DFT results

r2SCAN+rVV10 run on PdH (F-43m) finished: ΔE (rock salt − this phase) = 38 meV per atom
HSE06 with spin-orbit coupling run on Ba2Ta4Se3S5 (Pm) finished: theoretical band gap Eg = 0.86 eV
r2SCAN+rVV10 run on AuSe₃W (C2/m) finished: mean atomic volume = 22.2 Å^3/atom
r2SCAN+rVV10 run on Fe₃Ni₃Sb₄ (P-1) finished: maximum on-site magnetic moment = 2.76 μ_B, volume magnetization μ0M = 0.00 T, Fermi-level spin polarization magnitude = 0.00 %, energy of the lowest non-ferromagnetic order relative to the ferromagnetic state = -16 meV per magnetic atom
r²SCAN run on H₃Mo₂Re₂ (P3m1) finished: K0 = 278 GPa
r²SCAN run on ScZrMn2Si2 (P21/c) finished: heat of formation = -0.72 eV atom⁻¹
r²SCAN run on double perovskite Ba₂LiO₆Re (Fm-3m) finished: mean atomic volume = 13.4 Å^3/atom
r²SCAN run on CGa₂ (P-1) finished: heat of formation = 0.03 eV atom⁻¹
r²SCAN run on Ba3Cu2Ga (C2/m) finished: heat of formation = -0.16 eV atom⁻¹
PBEsol run on CMn₃Ti₃ (Fd-3m) finished: mean atomic volume = 12.1 Å^3/atom
the learned potential PET-MAD, at its own relaxed structure and not DFT's run on Sr2TiSiO6 (Ima2) finished: volume V after geometry optimisation with a machine-learned force field = 14.06 Å^3/atom, MLFF-predicted E_form after MLFF relaxation = -3.284 eV atom⁻¹, MLIP energy above competing phases (MLIP-relaxed structures) = 96 meV per atom
SCAN run on CuO₃Y (Pnma) finished: density = 5.94 g/cm^3